Simulation summary

At the r²SCAN+rVV10 level, paraelectric SbSI (Pnma) shows a mean Bader basin volume (Sb) of 22.9 Å³, a mean Bader basin volume (S) of 26.2 Å³ and a mean Bader basin volume (I) of 41.0 Å³.

According to r²SCAN, CuAg₂Al₆ (Immm) has a unscreened plasma energy of free electrons of 7.25 eV, a least unscreened plasma energy over polarisations of 6.52 eV, a lowest plasmon of 14.94 eV, a sunlight absorbed by an opaque piece of 31 %, a daylight through a 10 nm film of 31 % and a width of hyperbolic range of 0.00 eV.

At the r²SCAN+U level, AgNiTc₂O₈ (C2/m) shows a field gradient Vzz (Tc) of -5.17 ×10²¹ V/m², a field gradient's asymmetry (Tc) of 0.73, a quadrupole coupling size (Tc) of 16.1 MHz and a highest NQR line (Tc) of 2.57 MHz.

According to r²SCAN+rVV10, RbUOS₂ (P2₁/m) has an electrons per atom (filled shells, O 2p) of 4.4, a band centre from the valence band top (filled shells, O 2p) of -3.68 eV, an electrons per atom (filled shells, S 3p) of 4.5 and a band centre from the valence band top (filled shells, S 3p) of -2.14 eV.